Rh2IrTe6 [C2/m] by r2SCAN meta-GGA => perceptual lightness L* 77, colour parameter a* 0.00, b* coordinate in CIELAB colour space -1, C* 1
tetragonal Pt3Pd12Cr [P4/mmm, No. 123] by r2SCAN meta-GGA => calculated band gap with SOC 0.00 eV
triclinic TlPuO6Se [P1, No. 1] by r2SCAN meta-GGA => electron density-of-states effective mass 14 m₀, N_C (300 K) 1.3e+21 cm⁻³, ΔE to next CB (same spin) 0.02 eV, energy separation to the opposite-spin conduction band minimum 0.15 eV, hole mass 2.4 m₀, density-of-states mass m_d* for holes 3.1 m₀
Heusler SnAg2Li by r2SCAN meta-GGA => ⟨q_Bader⟩(Li) 0.87 e, ⟨q_Bader⟩(Ag) -0.42 e, ⟨q_Bader⟩(Sn) -0.03 e